DFT results

trigonal Ru2RhPt (space group P3m1, no. 156), uniaxially strained by -3.6% along [1-100]
functional: PBE
remark: doubtful: the k-mesh, or the interpolation on it, may be too coarse
density of states within about 0.2 eV of the Fermi energy: 1.192 states/eV per atom

Pb2HfRuO6 (space group Fm-3m)
functional: r²SCAN
density of states within about 0.2 eV of the Fermi energy: 0.270 states/eV per atom
near-EF spin polarization: -100 %
largest local magnetic moment (spin contribution): 1.426 μB

Ni2GeSi (space group Pmc21)
functional: revPBE
density of states within about 0.2 eV of the Fermi energy: 0.282 states/eV per atom

IrNiSi (space group F-43m)
functional: PBEsol
density of states within about 0.2 eV of the Fermi energy: 0.813 states/eV per atom
mean Fermi speed: 3.632 10⁵ m/s

cubic Al3Fe (space group Pm-3m, no. 221), -2.4% (110) biaxial strain
functional: PBE
remark: doubtful
density of states within about 0.2 eV of the Fermi energy: 0.729 states/eV per atom
mean Fermi speed: 3.632 10⁵ m/s
strain energy: 12.81 meV atom⁻¹
mean biaxial stress (tension positive): -6.376 GPa

CoCuAl (space group Imma), at 8 GPa
functional: PBE
density of states within about 0.2 eV of the Fermi energy: 0.575 states/eV per atom
near-EF spin polarization: -30.10 %
largest local magnetic moment (spin contribution): 0.896 μB

monoclinic MnFe2Co (space group P2/m, no. 10), +2% (001) biaxial strain
functional: r²SCAN
density of states within about 0.2 eV of the Fermi energy: 0.538 states/eV per atom
mean Fermi speed: 3.858 10⁵ m/s
near-EF spin polarization: -43.33 %
largest local magnetic moment (spin contribution): 3.268 μB

Ti3Se5S, 2D sheet, biaxially strained in plane by +1%
functional: revPBE
density of states within about 0.2 eV of the Fermi energy: 0.216 states/eV per atom